First-principles data

reactant complex of the gas-phase protolysis Cu(dmap)2 + CH3OH → Cu(CH3O)(dmap) + Hdmap, doublet; Hdmap: 1-dimethylamino-2-propanol, dmap: 1-dimethylamino-2-propoxide | ωB97X-D3(BJ) | r_H–O (bond formed during the reaction) 1.71 Å | H-O MBO (bond formed on reaction) 0.12
transition state of the gas-phase addition Nb((CH3)3CN)(N(CH3)2)3 + CH3OH → Nb((CH3)3CNH)(N(CH3)2)3(CH3O), along the singlet reaction coordinate | ωB97X-D3(BJ) | interatomic distance R(H-O) of the cleaving bond 1.23 Å | Mayer bond index of the breaking H···O bond 0.46 | d(Nb–O) of the forming bond 2.35 Å | forming-bond Nb-O Mayer BO 0.48 | d(H–N) of the forming bond 1.28 Å | forming-bond H-N Mayer BO 0.39
reactant complex of the gas-phase protolysis Rh(hfac)(CO)2 + (CH3)3CNH2 → Rh((CH3)3CNH)(CO)2 + Hhfac, singlet; Hhfac: hexafluoroacetylacetone (enol), hfac: hexafluoroacetylacetonate | ωB97X-D3(BJ) | r_H–O (bond formed during the reaction) 2.04 Å | H-O MBO (bond formed on reaction) 0.06
transition state of the gas-phase protolysis Ir(acac)(CO)2 + HBr → IrBr(CO)2 + Hacac, singlet path; Hacac: acetylacetone (enol), acac: acetylacetonate | ωB97X-D3(BJ) | d(H–O) of the forming bond 1.11 Å | forming-bond H-O Mayer BO 0.55
transition state of the gas-phase silylation Rh(acac)(cod) + SiH2Cl2 → Rh(SiHCl2)(cod) + Hacac, singlet path, step 1 of 2; Hacac: acetylacetone (enol), acac: acetylacetonate, cod: 1,5-cyclooctadiene | ωB97X-D3(BJ) | r_H–O (bond formed during the reaction) 2.48 Å | H-O MBO (bond formed on reaction) 0.00